Simulation summary

Calculations on La4RuCu3 in P4/mmm with DFT (r2SCAN) yield an interband ε2 (3 eV) of 13 and an interband ε2 (5 eV) of 8.0. Calculations on BaRh2Ga2 in Fddd with DFT (r2SCAN) yield an interband ε2 (0.5 eV) of 56, an interband ε2 (0.75 eV) of 43, an interband ε2 (1 eV) of 28, an interband ε2 (1.25 eV) of 23, an interband ε2 (1.5 eV) of 24 and an interband ε2 (2 eV) of 20. With DFT (r2SCAN), we obtain for RuV<sub>2</sub>N in P6<sub>3</sub>/mmc, hexagonal an interband ε2 (0.5 eV) of 79, an interband ε2 (0.75 eV) of 61, an interband ε2 (1 eV) of 65, an interband ε2 (1.25 eV) of 53, an interband ε2 (1.5 eV) of 49 and an interband ε2 (2 eV) of 42. Calculations on Zn<sub>2</sub>AuPd<sub>2</sub>Sc in P-3m1, trigonal with DFT (r2SCAN) yield an interband ε2 (0.5 eV) of 54, an interband ε2 (0.75 eV) of 38, an interband ε2 (1 eV) of 22, an interband ε2 (1.25 eV) of 19, an interband ε2 (1.5 eV) of 14 and an interband ε2 (2 eV) of 8.5. Calculations on Zn<sub>8</sub>CuCa<sub>3</sub> in R3m, rhombohedral with DFT (r2SCAN) yield an interband ε2 (3 eV) of 7.9 and an interband ε2 (5 eV) of 4.1. Calculations on Sc<sub>4</sub>CSb<sub>2</sub> in I4/mmm, tetragonal with DFT (r2SCAN) yield an interband ε2 (0.5 eV) of 32, an interband ε2 (0.75 eV) of 29, an interband ε2 (1 eV) of 22, an interband ε2 (1.25 eV) of 14, an interband ε2 (1.5 eV) of 7.2 and an interband ε2 (2 eV) of 8.2. Calculations on PtPdEu in Imma, orthorhombic with DFT (r2SCAN) yield an interband ε2 (0.5 eV) of 52, an interband ε2 (0.75 eV) of 39, an interband ε2 (1 eV) of 30, an interband ε2 (1.25 eV) of 23, an interband ε2 (1.5 eV) of 26 and an interband ε2 (2 eV) of 25. With DFT (r2SCAN), we obtain for Ga<sub>2</sub>ZrSc<sub>2</sub> in P4/mbm, tetragonal an interband ε2 (3 eV) of 11 and an interband ε2 (5 eV) of 8.5. Calculations on MgBaGe<sub>2</sub> in Pnma, orthorhombic with DFT (r2SCAN) yield an interband ε2 (0.5 eV) of 28, an interband ε2 (0.75 eV) of 21, an interband ε2 (1 eV) of 17, an interband ε2 (1.25 eV) of 13, an interband ε2 (1.5 eV) of 15 and an interband ε2 (2 eV) of 13. With DFT (r2SCAN), we obtain for Pt<sub>4</sub>PdRh<sub>4</sub> in I4/mmm, tetragonal an interband ε2 (3 eV) of 14 and an interband ε2 (5 eV) of 4.4. With DFT (r2SCAN), we obtain for Al<sub>9</sub>Rh<sub>3</sub>Ca<sub>2</sub> in Cmcm, orthorhombic an interband ε2 (3 eV) of 19 and an interband ε2 (5 eV) of 8.2. Calculations on AlNbY in P4/nmm, tetragonal with DFT (r2SCAN) yield an interband ε2 (0.5 eV) of 41, an interband ε2 (0.75 eV) of 37, an interband ε2 (1 eV) of 36, an interband ε2 (1.25 eV) of 31, an interband ε2 (1.5 eV) of 21 and an interband ε2 (2 eV) of 16. With DFT (r2SCAN), we obtain for Al<sub>3</sub>Ag<sub>2</sub> in P-1, triclinic an interband ε2 (3 eV) of 12 and an interband ε2 (5 eV) of 2.8. Calculations on GaNi<sub>9</sub>Sb<sub>2</sub> in P4/mmm, tetragonal with DFT (r2SCAN) yield an interband ε2 (0.5 eV) of 30, an interband ε2 (0.75 eV) of 54, an interband ε2 (1 eV) of 62, an interband ε2 (1.25 eV) of 58, an interband ε2 (1.5 eV) of 46 and an interband ε2 (2 eV) of 21. Calculations on zirconium tritelluride (ZrTe<sub>3</sub>) in Cmcm, orthorhombic with r²SCAN+rVV10 yield an interband ε2 (0.5 eV) of 9.5, an interband ε2 (0.75 eV) of 13, an interband ε2 (1 eV) of 17, an interband ε2 (1.25 eV) of 14, an interband ε2 (1.5 eV) of 14 and an interband ε2 (2 eV) of 8.0. Calculations on Al<sub>7</sub>Ir<sub>4</sub>Mg<sub>3</sub> in C2/m, monoclinic with DFT (r2SCAN) yield an interband ε2 (0.5 eV) of 71, an interband ε2 (0.75 eV) of 50, an interband ε2 (1 eV) of 29, an interband ε2 (1.25 eV) of 18, an interband ε2 (1.5 eV) of 17 and an interband ε2 (2 eV) of 10. With DFT (r2SCAN), we obtain for antiperovskite InCo<sub>3</sub>N an interband ε2 (0.5 eV) of 26, an interband ε2 (0.75 eV) of 13, an interband ε2 (1 eV) of 12, an interband ε2 (1.25 eV) of 26, an interband ε2 (1.5 eV) of 24 and an interband ε2 (2 eV) of 19. With DFT (r2SCAN), we obtain for ScTiZn2 in P4/mmm an interband ε2 (0.5 eV) of 37, an interband ε2 (0.75 eV) of 20, an interband ε2 (1 eV) of 22, an interband ε2 (1.25 eV) of 24, an interband ε2 (1.5 eV) of 22 and an interband ε2 (2 eV) of 19. Calculations on Cu<sub>2</sub>RhMg<sub>8</sub> in C2/m, monoclinic with DFT (r2SCAN) yield an interband ε2 (3 eV) of 7.7 and an interband ε2 (5 eV) of 2.6. With DFT (r2SCAN), we obtain for CaYCu2Ge2 in P-3m1, #164 an interband ε2 (3 eV) of 4.5 and an interband ε2 (5 eV) of 8.2. Calculations on SnTa<sub>3</sub>B<sub>2</sub> in P6<sub>3</sub>/mmc, hexagonal with DFT (r2SCAN) yield an interband ε2 (3 eV) of 15 and an interband ε2 (5 eV) of 14. Calculations on Zr6AlC4 in Cmcm with DFT (r2SCAN) yield an interband ε2 (0.5 eV) of 33, an interband ε2 (0.75 eV) of 27, an interband ε2 (1 eV) of 23, an interband ε2 (1.25 eV) of 20, an interband ε2 (1.5 eV) of 16 and an interband ε2 (2 eV) of 14. With DFT (r2SCAN), we obtain for Mg2Hf2Rh3 in R-3m an interband ε2 (3 eV) of 8.5 and an interband ε2 (5 eV) of 11. With DFT (r2SCAN), we obtain for Zr4NiIr in I422 an interband ε2 (0.5 eV) of 100, an interband ε2 (0.75 eV) of 73, an interband ε2 (1 eV) of 46, an interband ε2 (1.25 eV) of 38, an interband ε2 (1.5 eV) of 30 and an interband ε2 (2 eV) of 23.